First-principles data

Task: estimate the GGA-PBE result for Ge3Si3N8 (P-6) (-1.5% biaxial strain in the (0001) plane).
Answer: directionally averaged hole effective mass (harmonic mean) 1.315 m_e